r2SCAN+rVV10 gives Hf(OtBu)4 adsorbed on amorphous HfO2 with 6.7 OH per nm² (intact molecule, surface coverage 0.42 nm^-2) (remark: not checked against measurements; one small patch, and a learned potential made the glass) an adsorption energy, negative when adsorption is favourable of -2.50 eV. RPBE-D3//r2SCAN+rVV10 gives SO2 on the Si(100)-(2×1):Cl surface, one Cl on every dimer atom (intact molecule, surface coverage 0.85 nm^-2) (remark: not checked against measurements; at best metastable, as a reacted form is lower in r2SCAN+rVV10) an adsorption energy, negative when adsorption is favourable of -0.16 eV. rev-vdW-DF2//r2SCAN+rVV10 predicts that SiH(NMe2)3 adsorbed on hydroxylated α-Al2O3(0001), with 15.3 bridging OH per nm² (intact molecule, surface coverage 0.73 nm^-2) (remark: not checked against measurements) has an adsorption energy, negative when adsorption is favourable of -0.77 eV. rev-vdW-DF2 gives BF3 adsorbed on Ru(0001)-(2×2)-O with 0.25 ML O in hcp hollows (intact molecule, surface coverage 0.99 nm^-2) (remark: not checked against measurements) an adsorption energy, negative when adsorption is favourable of -0.47 eV. r2SCAN+rVV10 gives N2H4 adsorbate on a bare β-Ga2O3(010) slab (intact molecule, surface coverage 0.73 nm^-2) (remark: the surface is metastable, as it has a lower form) an adsorption energy, negative when adsorption is favourable of -3.26 eV. ωB97M-V//r2SCAN+rVV10 gives α-cristobalite SiO2(101) (4.9 single silanols per nm²) with adsorbed NO (intact molecule, surface coverage 0.61 nm^-2) (remark: the same calculation in r2SCAN+rVV10 missed its lab check) an adsorption energy, negative when adsorption is favourable of -0.19 eV. rev-vdW-DF2 gives atomic Cl adsorbed on Ni/Si-terminated NiSi(111) precovered with 10.4 O per nm² (1.16 nm² cell) (remark: this method missed its lab check on clean surfaces; the surface itself rearranges; the layer rearranges into a lower form than its reference; an adsorbed state may be short-lived; the layer has a lower arrangement that the search missed; the search may have missed a lower arrangement of the layer; may include a further rebuilding of the surface) a surface binding energy of the adsorbate, E_b (negative if bound) of -3.51 eV and a weakening of adsorption relative to the clean surface (positive if weaker) of 0.33 eV. RPBE//rev-vdW-DF2 gives MoH2Cp2 adsorbed on Mo(110) precovered with 1.7 (Cp) per nm² (periodic surface cell of 1.75 square nanometres) (remark: the same calculation in rev-vdW-DF2 missed its lab check on clean surfaces) a surface binding energy of the adsorbate, E_b (negative if bound) of -1.31 eV. RPBE-D3//r2SCAN+rVV10 predicts that ZnEt2 adsorbed on hydroxylated wurtzite ZnO(10-10), with 3.0 terminal OH, 3.0 bridging OH and 3.0 H2O per nm² (intact molecule, surface coverage 0.75 nm^-2) (remark: not checked against measurements) has an adsorption energy, negative when adsorption is favourable of -0.77 eV. ωB97M-V//r2SCAN+rVV10 predicts that H2 over chlorinated rutile TiO2(110) bearing Cl at 2.6 nm⁻² in terminal and 2.6 nm⁻² in bridging sites (intact molecule, surface coverage 0.87 nm^-2) (remark: not checked against measurements; depends on the slab's thickness) has an adsorption energy, negative when adsorption is favourable of -0.23 eV. rev-vdW-DF2 predicts that AlH2(Me-amd) adsorbed on Al/Ir-terminated IrAl(110) (Me-amd: N,N'-dimethylacetamidinate) (remark: this method missed its lab check; a bond is so stretched that an adsorbate may be little more than its pieces) has a surface binding energy of the adsorbate, E_b (negative if bound) of -3.91 eV and an E_f (vs. Al(s), CH4(g), NH3(g), H2(g)) of 0.20 eV. RPBE//rev-vdW-DF2 gives acetylacetone (Hacac) adsorbed on the Pt(111) surface (Hacac: acetylacetone (enol)) (remark: the same calculation in rev-vdW-DF2 missed its lab check) a surface binding energy of the adsorbate, E_b (negative if bound) of 0.52 eV and a formation energy (gas-phase references: CH4, H2O, H2) of 6.64 eV. rev-vdW-DF2 predicts that SiCl3I adsorbed on Si-terminated IrSi(011) (axes b < a < c) (remark: this method missed its lab check) has a surface binding energy of the adsorbate, E_b (negative if bound) of -0.63 eV and a ΔE_f [HCl(g)/SiH4(g)/HI(g)/H2(g) reference] of -3.63 eV. rev-vdW-DF2 predicts that CH3NC(CH3)NCH2 adsorbed on Ni-terminated δ-Ni2Si(100) (axes b < a < c) (remark: this method missed its lab check) has a surface binding energy of the adsorbate, E_b (negative if bound) of -2.77 eV and a formation energy (gas-phase references: CH4, NH3, H2) of 3.37 eV. vdW-DF2 predicts that SiH4 adsorbed on the W(110)(2×1)-O surface with O in threefold hollows at 1/2 ML (intact molecule, surface coverage 0.88 nm^-2) (remark: not checked against measurements; at best metastable, as a reacted form is lower in r2SCAN+rVV10) has an adsorption energy, negative when adsorption is favourable of -0.23 eV. rev-vdW-DF2//r2SCAN+rVV10 predicts that MeCHO adsorbed on amorphous Si3N4 with 4.3 NH2 and 4.3 NH per nm² (coverage 0.86 per nm², intact) (remark: not checked against measurements; one small patch, and a learned potential made the glass; the surface is metastable, as it has a lower form; at best metastable, as a reacted form is lower in r2SCAN+rVV10) has an adsorption energy, negative when adsorption is favourable of -0.67 eV. RPBE//rev-vdW-DF2 predicts that HI adsorbed on Si-terminated tetragonal MoSi2(112) precovered with 14.5 O per nm² (1.24 nm² cell) (remark: the same calculation in rev-vdW-DF2 missed its lab check on clean surfaces; the surface itself rearranges; the layer has a lower arrangement that the search missed; may include a further rebuilding of the surface) has a surface binding energy of the adsorbate, E_b (negative if bound) of -0.18 eV. HSE06-D3//r2SCAN+rVV10 predicts that GeH4 adsorbed on bare MgO(100) (coverage 0.71 per nm², intact) (remark: not checked against measurements) has an adsorption energy, negative when adsorption is favourable of -0.45 eV. rev-vdW-DF2 gives O2/CoSi2(111), clean surface, Si-Co-Si trilayer termination (intact molecule, surface coverage 0.91 nm^-2) (remark: not checked against measurements; at best metastable, as a reacted form is lower in r2SCAN+rVV10; a bond of the surface opens) an adsorption energy, negative when adsorption is favourable of -2.07 eV. ωB97M-V//r2SCAN+rVV10 gives Sn(NMe2)4 adsorbed on hydroxylated bixbyite Y2O3(111), with 3.1 bridging OH per nm² (coverage 0.52 per nm², intact) (remark: not checked against measurements) an adsorption energy, negative when adsorption is favourable of -2.30 eV. r2SCAN+rVV10 gives NH adsorbed on bare Ge(100), with buckled dimers (p(2×2)) (coverage 0.78 per nm², intact) (remark: this method missed its lab check; at best metastable, as a reacted form is lower in r2SCAN+rVV10) an adsorption energy, negative when adsorption is favourable of -3.67 eV. ωB97M-V//r2SCAN+rVV10 gives ClF3 adsorbed on Si0.5Ge0.5(100) with OH on the Si and H on the Ge of each dimer, on alternate sides of the row (intact molecule, surface coverage 0.82 nm^-2) (remark: not checked against measurements; one random arrangement of the alloy; at best metastable, as a reacted form is lower in r2SCAN+rVV10) an adsorption energy, negative when adsorption is favourable of -0.02 eV. rev-vdW-DF2 predicts that AlH2(CH3) adsorbed on Al-terminated RuAl(100) (remark: this method missed its lab check) has a surface binding energy of the adsorbate, E_b (negative if bound) of -2.41 eV and a ΔE_f (vs. Al(s), CH4(g), H2(g)) of -0.83 eV. RPBE-D3//r2SCAN+rVV10 predicts that HfCl4 adsorbed on bare AlN(10-10) (coverage 1.08 per nm², intact) (remark: not checked against measurements) has an adsorption energy, negative when adsorption is favourable of -4.64 eV. RPBE predicts that PH3 adsorbed on bare TiN(111), ending in Ti (coverage 1.08 per nm², intact) (remark: the same calculation in r2SCAN+rVV10 missed its lab check; the slab's magnetism is unchecked; at best metastable, as a reacted form is lower in r2SCAN+rVV10) has an adsorption energy, negative when adsorption is favourable of -0.71 eV. r2SCAN+rVV10 gives atomic N adsorbed on bare In0.5Ga0.5As(110) (coverage 0.69 per nm²) (remark: this method missed its lab check; the alloy is an ordered stand-in; a bond of the surface opens) an adsorption energy, negative when adsorption is favourable of -3.09 eV and a binding energy relative to ½ N2 (negative = more stable than ½ N2) of 1.71 eV. RPBE-D3//r2SCAN+rVV10 gives Pt(MeCp)Me3 adsorbed on bare amorphous InGaZnO4 (intact molecule, surface coverage 0.86 nm^-2) (remark: not checked against measurements; one small patch, and a learned potential made the glass) an adsorption energy, negative when adsorption is favourable of -1.29 eV. rev-vdW-DF2//r2SCAN+rVV10 gives SiH(NMe2)3 adsorbed on a free monolayer of MoS2 (intact molecule, surface coverage 0.72 nm^-2) (remark: not checked against measurements) an adsorption energy, negative when adsorption is favourable of -0.59 eV.